First-principles data

Q: What does HSE06 give for a neutral S vacancy in Rb4SSe [P4/mmm] (48-atom cell, from the pure elements)?
A: The E_f is 3.9 eV.